Computed values

compound; space group; case; measured; method; calculated band gap [eV]
ordered ZnS0.5Te0.5; P3m1; (11-20)-plane biaxial strain: +2.4%; unstrained ZnS0.5Te0.5 (alloy): band gap = 2.36 eV; HSE; 0.9
Pt2TiGe3; Pm; -; -; r²SCAN; 0.0
rock-salt SnSe; Fm-3m; -; SnSe (Pnma): band gap = 0.9 eV (indirect); AM05; 0.0
2H delafossite AlAgO2; -; +1.5% biaxial (11-20) strain at constant perpendicular cell length; unstrained AlAgO2 (orthorhombic β, Pna21): band gap = 2.95 eV; M06-2X; 6.3